Task: estimate the r2SCAN+rVV10//rev-vdW-DF2 result for the reaction Ir(EtCp)(cod)* → Ir(cyclo[CCH2CH2CHCHCH2CH2CH])(EtCp)* + H* on Ir(111) precovered with 3.7 CO per nm² (1.61 nm² cell, cod: 1,5-cyclooctadiene) (remark: the same calculation in rev-vdW-DF2 missed its lab check on clean surfaces' barriers; it binds differently on the clean surface).
Answer: transition-state energy relative to that on the clean surface, both referenced to the gas phase -0.07 eV

Q: What does optB88-vdW//rev-vdW-DF2 give for the reaction N2O* → NO* + N* on Ru(0001) precovered with 1.3 hfac per nm² (1.59 nm² cell, hfac: hexafluoroacetylacetonate) (remark: the same calculation in rev-vdW-DF2 missed its lab check on clean surfaces' barriers; the clean surface's cell may differ in width)?
A: The transition-state energy relative to that on the clean surface, both referenced to the gas phase is 0.05 eV.

Task: estimate the r2SCAN+rVV10//rev-vdW-DF2 result for the reaction Mo((CH3)3CN)2Cl2* + Si* → Mo((CH3)3CN)2Cl* + SiCl* on Mo(110) precovered with 11.4 Si per nm² (1.75 nm² cell) (remark: the same calculation in rev-vdW-DF2 missed its lab check on clean surfaces' barriers; the surface itself rearranges; the clean surface's cell may differ in width).
Answer: transition-state energy relative to that on the clean surface, both referenced to the gas phase 2.84 eV

Q: What does r2SCAN+rVV10//rev-vdW-DF2 give for SiH3CH3* → SiH2CH3* + H* on Ni/Si-terminated NiSi(111) with 1.9 acac per nm² (1.54 nm² cell, acac: acetylacetonate) (remark: the same calculation in rev-vdW-DF2 missed its lab check on clean surfaces' barriers; the clean surface's cell may differ in width; it binds differently on the clean surface)?
A: The transition-state energy relative to that on the clean surface, both referenced to the gas phase is 0.08 eV.

Q: What does rev-vdW-DF2 give for the reaction HCOOH* → COOH* + H* on Rh(111) precovered with 1.9 (MeCp) per nm² (1.57 nm² cell) (remark: this method missed its lab check on clean surfaces' barriers; the clean surface's cell may differ in width; the clean surface's value is doubtful)?
A: The transition-state energy relative to that on the clean surface, both referenced to the gas phase is 0.03 eV.

Task: estimate the r2SCAN+rVV10//rev-vdW-DF2 result for the reaction Ti(N(CH3)2)3(Cp)* → Ti(cyclo[CCHCHCHCH])(N(CH3)2)3* + H* on Si-terminated C54-TiSi2(111) precovered with 8.8 Si per nm² (surface cell area 1.82 nm²) (remark: the same calculation in rev-vdW-DF2 missed its lab check on clean surfaces' barriers; the search may have missed a lower arrangement of the layer; the barrier may be too low, as DFT didn't follow the whole path; the clean surface was searched harder than the layer).
Answer: transition-state energy relative to that on the clean surface, both referenced to the gas phase -0.19 eV

Task: estimate the optB88-vdW//rev-vdW-DF2 result for the reaction Ru(Me-amd)2(CO)2* → Ru(CH3NC(CH3)NCH2)(Me-amd)(CO)2* + H* on Al-terminated RuAl(100) precovered with 1.9 Me-amd per nm² (1.61 nm² cell, Me-amd: N,N'-dimethylacetamidinate) (remark: the same calculation in rev-vdW-DF2 missed its lab check on clean surfaces' barriers; it binds differently on the clean surface).
Answer: transition-state energy relative to that on the clean surface, both referenced to the gas phase -0.21 eV